DFT results

## Bi3Sb in #160, (0001)-plane biaxial strain: +0.5%
DFT (PBEsol) results
unit cell dimension a: 4.501 Å
cell length c: 22.91 Å
crystal density: 9.280 g/cm³
mean nearest-neighbor separation: 3.047 Å
shortest bond length from Sb to its first coordination sphere: 3.020 Å
largest Sb–ligand distance in the first coordination shell: 3.380 Å